Computed values

rev-vdW-DF2 gives the band of the antisymmetric N-H stretch of weakly hydrogen-bonded NH2 bonded to Si (one mode per cell) at the reacting site after the step N-H* + N-Hf(NH2)3* → (N)2Hf(NH2)2* + NH3 (earlier: HfCl4 binds at N-H and loses Cl as HCl, then NH3 replaces the grafted group's Cl with NH2, releasing HCl (three times)) on β-Si3N4(0001) (NH2: 6.0 nm⁻², NH: 6.0 nm⁻²) (cell area 1.5 nm²) (remark: not checked against measurements; the product may have lower forms) an absolute IR intensity A per cell (E-field perpendicular to the surface) of 2.2 km/mol.